formula & theory & thermal depth of the first trapped electron [eV] & optical ionization energy of the first trapped electron [eV] & E$_{binding}$ [eV] \\
\hline
polar HfO$_{2}$ with an O$_{3c}$ vacancy next to Sn and Nb (Δμ(O) = −2 eV) & hybrid DFT (HSE06) & 3.42 & 4.87 & -0.122 \\